Simulation summary

Sr2SnSeS3 in Ama2 was studied in r2SCAN+rVV10, where its electron effective mass equals 0.52 m_e.
Within DFT-r2SCAN, BaCu2F8 in No. 5 is found to have a formation energy of -2.3 eV/atom.
BiIn2NiO6 in No. 146 was studied in r2SCAN+U, where its field gradient Vzz (Bi) equals 7.60 ×10²¹ V/m², its field gradient's asymmetry (Bi) equals 0.00, its quadrupole coupling size (Bi) equals 77.6 MHz, its highest NQR line (Bi) equals 12.9 MHz and its field gradient Vzz (Ni) equals -0.03 ×10²¹ V/m².
C18H10Cl4N2 in No. 2 was studied in r2SCAN with spin–orbit coupling, where its valence spin splitting equals 0.00 meV, its valence spin splitting coefficient α equals 0.00 eV Å, its conduction spin splitting equals 0.00 meV and its conduction spin splitting coefficient α equals 0.00 eV Å.